Simulation summary

Q: What does HSE give for a (110) surface slab of MoRu$_{3}$Si$_{2}$ (film thickness ~8 Å, plane indexed on the ordered lattice, Co replacing the outermost Ru atoms)?
A: The calculated band gap is 0.00 eV.

Q: What does HISS give for tetragonal ZrTiSn in I4/mmm, no. 139?
A: The calculated band gap is 0.00 eV.

Task: estimate the HSE result for the (001) surface of InSnI3 in C2/m (11.6 Å film).
Answer: calculated band gap 2.27 eV

Q: What does HISS give for the (110) surface of Fe2Al in I41/amd (7.6 Å film)?
A: The calculated band gap is 0.00 eV.

Q: What does HSEsol+SOC give for the tetragonal BaRuP (100) surface in P4/nmm, no. 129 (6.0 Å thick film)?
A: The calculated band gap is 0.00 eV.

Q: What does HISS give for the tetragonal LaZnSi (110) surface in I4$_{1}$md, no. 109 (7.5 Å thick film)?
A: The calculated band gap is 0.00 eV.

Task: estimate the HSEsol result for tetragonal Ru$_{4}$Co$_{4}$Au in I4/mmm, no. 139.
Answer: calculated band gap 0.00 eV

Q: What does HSE give for trigonal Co$_{2}$AlSi$_{2}$ in P-3m1, no. 164?
A: The calculated band gap is 0.00 eV.

Q: What does r2SCAN+D3(BJ) give for a sheet of In2Sb2S3Te3 in Pm (1 layer)?
A: The calculated band gap is 0.00 eV.

Task: estimate the r2SCAN+rVV10 result for the tetragonal CsLiI$_{2}$ (100) surface in P4/nmm, no. 129 (11.0 Å thick film).
Answer: calculated band gap 4.52 eV

Task: estimate the B1WC result for Mg2CdHgZn4Te8 in Amm2.
Answer: calculated band gap 1.90 eV

Q: What does GGA-PBEsol give for a two-dimensional (2D) nanosheet of rhombohedral HfSeH$_{2}$ in R-3m, no. 166 (3L)?
A: The calculated band gap is 0.59 eV.

Task: estimate the r2SCAN+SOC result for the (100) surface of SrAuZn2Sn in I4mm (8.9 Å film).
Answer: calculated band gap 0.00 eV

Task: estimate the HSE result for cubic ScAgCuIn in F-43m, no. 216.
Answer: calculated band gap 0.00 eV

Task: estimate the r2SCAN+D3(BJ)-ATM result for the trigonal CdTiTeO$_{6}$ (11-20) surface in P312, no. 149 (7.7 Å thick film).
Answer: calculated band gap 2.36 eV

Q: What does HISS give for orthorhombic LaYCu$_{2}$Hf$_{4}$N$_{8}$ in Amm2, no. 38?
A: The calculated band gap is 1.49 eV.

Q: What does HISS give for the tetragonal Co$_{2}$PtAl$_{3}$ (110) surface in P4/mmm, no. 123 (7.9 Å thick film)?
A: The calculated band gap is 0.00 eV.

Q: What does r²SCAN give for orthorhombic CuInGaTe$_{4}$ in P222, no. 16?
A: The calculated band gap is 0.00 eV.

Q: What does SOGGA give for a two-dimensional (2D) nanosheet of monoclinic VNi$_{2}$Te$_{3}$ in P2$_{1}$/m, no. 11 (2L)?
A: The calculated band gap is 0.00 eV.

Q: What does HISS give for a (010) surface slab of MgCdZn$_{3}$Te$_{5}$ (film thickness ~9 Å, plane indexed on the ordered lattice, O replacing the outermost Te atoms)?
A: The calculated band gap is 2.39 eV.

Q: What does HSE06+D3(BJ) give for a two-dimensional (2D) nanosheet of triclinic SbBO$_{3}$ in P-1, no. 2 (4L)?
A: The calculated band gap is 4.21 eV.

Q: What does LDA+U+SOC give for the 1T-Li$_{2}$NiO$_{2}$ (0001) surface (4.9 Å thick film)?
A: The calculated band gap is 2.20 eV.

Q: What does optB88-vdW give for orthorhombic Ga$_{5}$N$_{3}$S$_{3}$ in Pmm2, no. 25?
A: The calculated band gap is 0.00 eV.

Q: What does r²SCAN give for monoclinic BaBiSb in C2/c, no. 15?
A: The calculated band gap is 0.00 eV.

Measurements on bulk Au (Fm-3m) find a band gap of 0 eV (a metal, no gap).
Q: What does HSE give for the hcp Au (11-20) surface in P6$_{3}$/mmc, no. 194 (4.3 Å thick film)?
A: The calculated band gap is 0.00 eV.

Q: What does GW (G0W0@HSE06) give for Cs2Rb2TeSe in Imma?
A: The calculated band gap is 3.34 eV.

Task: estimate the PBEsol+DMFT result for the cubic MnSb$_{2}$ (001) surface in Pa-3, no. 205 (6.5 Å thick film).
Answer: calculated band gap 0.00 eV

Task: estimate the GGA-PBEsol result for orthorhombic ZrIrCo in Imma, no. 74.
Answer: calculated band gap 0.00 eV

Q: What does LDA give for CoSiGe in P4/nmm?
A: The calculated band gap is 0.00 eV.

Measurements on La2Se3 (I-43d) find a band gap of 2.3 eV.
Q: What does HSE give for rhombohedral La$_{2}$Se$_{3}$ in R-3c, no. 167?
A: The calculated band gap is 3.16 eV.

Q: What does HSE give for orthorhombic BeHg$_{3}$Te$_{2}$S$_{2}$ in Amm2, no. 38?
A: The calculated band gap is 0.52 eV.

Task: estimate the HSE result for the cubic CaPtSi (001) surface in P2$_{1}$3, no. 198 (9.5 Å thick film).
Answer: calculated band gap 0.00 eV